Computed values

- orthorhombic Fe4Co3PdB4 (Amm2): r²SCAN cell volume per atom 9.4 Å³/atom
- CoCrF6 (R-3): SOGGA11 cell volume per atom 14.2 Å³/atom